1. ZrSnSSe$_3$ (Cm): r2SCAN+rVV10 density 5.173 g/cm³, mean distance to the nearest neighbour 2.624 Å, lattice constant a 13.96 Å, lattice constant b 3.765 Å, lattice constant c 6.603 Å, β of the conventional cell 117.6 °
2. TiCoIrAg (P4$_2$22): DFT (r2SCAN) (remark: doubtful) density 11.47 g/cm³, mean distance to the nearest neighbour 2.612 Å, lattice constant a 6.316 Å, lattice constant c 5.905 Å, mean distance from the Ag site to its 8 nearest neighbours 2.732 Å